1. InGaAsP [#156]: SevenNet-l3i5 (machine-learned potential) cell volume per atom 25 A^3/atom
2. HfZrTi2O8 [#3], [010] axis strained uniaxially by +1.5%: DFT (r2SCAN) cell volume per atom 11 A^3/atom